Calculations on a sulfur dopant on a nitrogen site (next to 6 Ti) in Ti2NbN3 (P-3m1, no. 164) (1 out of 12) with MACE-MPA-0 (machine-learned potential) yield a substitution energy of 2.34 eV.
With PW91, we obtain for an aluminum dopant on a zinc site in cubic RbZnF3 (1 out of 8) a substitution energy of -1.66 eV.
Calculations on an antimony dopant on a sulfur site (site 5 of 5) in ordered MoS1.25Se0.75 (P3m1, no. 156) (1 out of 15) with PBE+D3(BJ) yield a substitution energy of 2.32 eV.
With GGA-PBE, we obtain for an indium dopant on a gallium site (site 2 of 2) in ordered Ga0.75Al0.25As (Pmm2, no. 25) (1 out of 12) (remark: doubtful: it includes the strain energy of another functional's geometry) a substitution energy of 0.36 eV.